First-principles data

Crystal & Symmetry & Case & Functional & Remark & Result \\
\hline
low-cristobalite SiO$_{2}$(101) carrying 4.9 single (Q³) SiOH groups per 100 Å² & - & reaction Ta-O-H* + GaMe3 → Ta-O-GaMe2* + CH4 (next cycle's ligand exchange; following O-H* + TaCl5 → O-TaCl4* + HCl and then O-TaCl4* + H2O → O-TaCl3(OH)* + HCl and then O-TaCl3(OH)* + H2O → O-TaCl2(OH)2* + HCl and then O-TaCl2(OH)2* + H2O → O-TaCl(OH)3* + HCl and then O-TaCl(OH)3* + H2O → O-Ta(OH)4* + HCl; the grafted Ta is bonded to one O and one OH of the surface), 1.63 nm² cell & transition-state theory on r²SCAN+rVV10 & this method missed its lab check on barriers; other bonds change too & base-10 log of the elementary-step rate constant, in s⁻¹, from the adsorbed initial state at 400 °C 7.5 \\
unsupported (010) nanosheet comprising 6 cationic layers of orthorhombic Pca21-HfO$_{2}$ & - & polar axis c, 2×1 cell, bare, doped with 2 N for O and 1 O vacancy per 53 Å² cell, dopants in the outermost cation layer at the face with the higher vacuum level before doping & PBEsol on r²SCAN+rVV10 geometries & not checked against measurements & dissolution energy of N from NH$_{3}$ with formation of H$_{2}$O 2.403 eV per N; doping-induced change in the vacuum-level step (face with the higher undoped vacuum level minus face with the lower) -0.31 eV \\
acetone adsorbed on bare monoclinic ZrO2(-111) & - & coverage 0.75 per nm², intact & rev-vdW-DF2//r²SCAN+rVV10 & a bond of the surface opens & E$_{ads}$ (negative for stable adsorption) -1.39 eV \\
Rh at the Σ5 (210)/[001] symmetric tilt GB in body-centred cubic Mo & - & one solute atom per 0.89 nm² & RPBE & only its sign in r2SCAN was checked against measurements; the fracture surfaces are metastable & free-surface minus interface segregation energy per solute atom (Rice-Wang, negative = embrittling), with the most stable site on either fracture surface -0.45 eV \\
aluminum arsenide (AlAs) & - & Si incorporated on the Al sublattice complexed with Te incorporated on the As sublattice, charge 0, atom: Si with 3 As at 2.41 Å and 3 Al at 2.93 to 2.94 Å, part of the defect & r²SCAN ΔSCF & such values missed their lab check; one k-point can split like atoms by about 0.3 eV; the frozen core may make Si's shifts 10 to 20% too large & initial-state Si 2p binding-energy shift with respect to the Si_Al defect with charge +1 -1.57 eV \\
CH$_{2}$C(CH)CH$_{2}$(ads) → CH$_{2}$C(C)CH$_{2}$(ads) + H(ads) on Al-terminated NiAl(100) & - & - & harmonic transition-state theory on rev-vdW-DF2 & this method missed its lab check on barriers; an H atom lies under the surface at this top, so a lower path may exist; a much lower path may exist & lg(k$_{fwd}$/s⁻¹) at 200 °C -4.8; lg(k$_{fwd}$/s⁻¹) at 300 °C -1.7; lg(k$_{fwd}$/s⁻¹) at 400 °C 0.5; log₁₀(k_−1/s⁻¹), reverse step, per site with θ = 1 for each reacting adsorbate, T = 300 °C 0.9 \\
bare CoO(100) & - & reaction CoCl2(py)* + 2 H* (on O) → Co vacancy holding 2 H + CoCl2(py)(g) (py = pyridine) at a top Co atom (originally bonded to 5 O), 1.42 nm² cell & HSE06-D3(BJ)//r²SCAN+rVV10 & not checked against measurements; a structure isn't fully relaxed & desorption energy of the etching product 3.19 eV \\
silicon (Si) & - & substitutional C complexed with N in an interstitial position, net spin 1 μB at charge 0 and 0 μB at charge -1 & HISS & such values missed their lab check & vertical absorption energy for exciting an electron from the defect at charge -1 to the conduction band 0.32 eV; E$_{em}$ for hole capture at q = -1 (vertical, if radiative) 1.10 eV \\
ferroelectric o-phase (Pca21) Hf$_{0.5}$Zr$_{0.5}$O$_{2}$ (001) layer between two grounded W (110) contacts & - & 8 cation planes thick, ordered alloy, bcc W strained to fit the film, abrupt single-domain model, polarization counted from cubic fluorite, with Ru in place of the metal of the electrode's first plane at its top interface, polarized toward the top interface & r²SCAN+rVV10 & not checked against measurements; an electrode reconstructed & zero-field P$_{z}$ of the mid-film structure (cubic fluorite reference) 62.2 μC/cm2; electric displacement at the centre of the film 64.5 μC/cm2; mid-film strain along the film normal, referenced to bulk with identical in-plane lattice constants -0.4 % \\
near-interface Ga dangling bond with three N back-bonds at SiO$_{2}$ on both polar faces of Al$_{0.25}$Ga$_{0.75}$N & - & 0.6 Å into the Al0.25Ga0.75N from interface 1, the metal face, (0001), of Al0.25Ga0.75N against SiO2, total charge 0, reaction: among the atoms of Ga• + NH3, a step that breaks Ga-N and N-H and forms Al-N and Ga-H & HISS & one path at one site in one model; the molecule starts bonded to another atom; an end point may not be fully relaxed; the path dips below its start; not checked against measurements & reaction energy, ΔE 0.85 eV \\
gaseous cyclohexene & - & - & binary-encounter-Bethe (BEB) theory on G0W0 levels//ωB97X-D3(BJ) & not checked against measurements & k$_{iz}$ (Maxwellian, T$_{e}$ = 2 eV) 3.8e-16 m³/s; k$_{iz}$ (Maxwellian, T$_{e}$ = 3 eV) 3.1e-15 m³/s; k$_{iz}$ (Maxwellian, T$_{e}$ = 5 eV) 2.1e-14 m³/s; k$_{iz}$ (Maxwellian, T$_{e}$ = 10 eV) 1.1e-13 m³/s \\
hydrogenated a-Si containing 10 atomic percent hydrogen (represented by H$_{12}$Si$_{108}$) & - & reaction Si-Si + H2S → Si-SH + H-Si of one molecule with one Si-Si bond, at one 2.41 Å bond picked as typical, with the attacked Si bonded to 4 Si, and the leaving Si to 4 Si at angles of 90°, 107° and 118° to the bond & rev-vdW-DF2 on r²SCAN+rVV10 geometries & not checked against measurements; a learned potential made the glass; some cells of the glass have a lower form & pre-reaction complex (PRC) formation energy from the free gas molecule and the empty glass host 0.20 eV \\
reaction Rh(cod)(Cp)* → Rh(cod)* + (Cp)* on Rh(211) precovered with 7.3 CO per nm² & - & 1.78 nm² cell, cod: 1,5-cyclooctadiene & rev-vdW-DF2 & this method missed its lab check on clean surfaces' barriers & E$_{TS}$ relative to the gas-phase reactant -1.83 eV; transition-state destabilisation relative to the clean surface, both energies referenced to the gas (positive = less stable) 1.09 eV \\
the reaction Al(CH3)3* → Al(CH3)2* + CH3* on Al/Rh-terminated RhAl(110) precovered with 15.8 Rh per nm² & - & 1.01 nm² cell & RPBE//rev-vdW-DF2 & an adsorbed state may be short-lived; only an estimate, as no saddle converged; further bonds break past the saddle & activation energy of the reverse reaction from the separately adsorbed products 0.02 eV \\
gaseous SeMe(iPr) & - & name: isopropyl(methyl)selenium & G0W0@ωB97X-D3(BJ)//ωB97X-D3(BJ) & - & binding energy of occupied level 1, counted from the highest, with levels of like energy grouped 8.2 eV; binding energy of occupied level 2, counted from the highest, with levels of like energy grouped 10.5 eV; binding energy of occupied level 3, counted from the highest, with levels of like energy grouped 11.6 eV; binding energy of occupied level 4, counted from the highest, with levels of like energy grouped 12.6 eV; binding energy of occupied level 5, counted from the highest, with levels of like energy grouped 14.0 eV; binding energy of occupied level 6, counted from the highest, with levels of like energy grouped 14.7 eV \\
layered hexagonal (held flat) GaN with In on 8.33% of the cation sites & - & clamped to the wurtzite phase's (0001) plane at +1% biaxial strain, one quasi-random Ga44In4N48 cell & DFT (LDA) & not checked against measurements & ΔE relative to the wurtzite film 519.3 meV per formula unit \\
aluminum nitride (AlN) & - & C incorporated on the N sublattice complexed with Ge incorporated on the Al sublattice, charge +1, spin 1/2, about Cs symmetry, nucleus: Ge with 3 N at 1.88 to 1.89 Å and 1 C at 1.89 Å, part of the defect, 1.89 Å from the atom with the most spin & PBEsol on HSE06 geometries & the isotropic part lacks core polarization & isotropic ⁷³Ge hyperfine constant 13.4 MHz; uniaxial part (A∥ − A$_{iso}$)/2 of the Ge-73 hyperfine tensor 0.27 MHz \\
hydroxylated α-Al$_{2}$O$_{3}$(0001) termination with 15.3 μ-OH/nm² & - & adsorbed product of the step O-H* + AlMe2(OiPr) → O-AlMe(OiPr)* + CH4, coverage 0.73 per nm² & r²SCAN on r²SCAN+rVV10 geometries & the product may have lower forms & adsorbate-induced VL shift vs. the surface before adsorption 0.57 eV \\
amorphous In-Ga-Zn oxide (In:Ga:Zn = 1:1:4) & - & Ga atom (bonded to 4 O at 1.79 to 1.86 Å), defect-free, quenched sample 5 & DFT (r2SCAN) & such values missed their lab check; a learned potential made the glass & gallium-71 quadrupolar coupling C_Q -14.6 MHz; EFG tensor asymmetry 0.16 \\
aqueous cleavage of the Si-C bond of Si(OH)2-CH2 in the ring Si(OH)2CH2(SiH2CH2) (a cluster model of SiC or SiCO) by water & - & 3 further explicit waters, in pure water, direct path with no adduct & DLPNO-CCSD(T)/CBS//B3LYP-D4 plus ωB97M-V/SMD solvation & this method missed its lab check & free energy of the pre-reaction complex with respect to the isolated reactants at 25 °C 16.2 kJ/mol; ΔG$_{TS}$ relative to separated reactants, Si-O formation, Si-C rupture and transfer of 4 H, 25 °C 130.9 kJ/mol; ΔG$_{PC}$ relative to isolated reactants (T = 25 °C) -146.8 kJ/mol \\
titanium nitride (TiN) & Fm$\bar{3}$m, #225 & ordered alloy with cobalt at a site fraction x = 1/8 on the titanium sublattice, neutral Ti7CoN8 cell of symmetry Fm-3m, in tension along [100], other stresses relaxed & DFT (r2SCAN) & - & volume change at 1% tensile strain 0.6 %; volume change at 2.5% tensile strain 1.5 %; volume change at 5% tensile strain 3.1 %; volume change at 7.5% tensile strain 4.8 %; volume change at 10% tensile strain 6.5 %; volume change at 12.5% tensile strain 8.2 % \\
4H-silicon carbide & - & vanadium incorporated on the Si sublattice complexed with H in an interstitial position, on the hexagonal site of Si, net spin 2 μB at charge 0 and 1 μB at charge -1, in a metastable form at charge 0 & DFT (r2SCAN) & - & configuration-coordinate difference ΔQ between the q = 0 and q = -1 equilibrium geometries 2.94 amu^½ Å; ΔR$_{max}$ between charge states 0 and -1 1.54 Å \\
amorphous In-Zn oxide (In:Zn = 2:1) & - & In atom (bonded to 6 O at 2.09 to 2.30 Å), defect-free, quenched sample 6 & HSE06 on r²SCAN geometries & such values missed their lab check, which had only other elements; a learned potential made the glass & ¹¹⁵In NQCC (C_Q) -144 MHz \\
bixbyite indium(III) oxide & - & Rh incorporated on the In sublattice, charge +2, spin 1, on the In site with 6 O at a mean 2.18 Å, about Ci symmetry, nucleus: In with 6 O at 2.10 to 2.27 Å, 3.87 Å from the atom with the most spin, mean of 2 alike & DD-PBE0 on HSE06 geometries & - & NQCC of ¹¹⁵In -158 MHz; integrated spin magnetization in the atom's Voronoi volume 0.000 electrons \\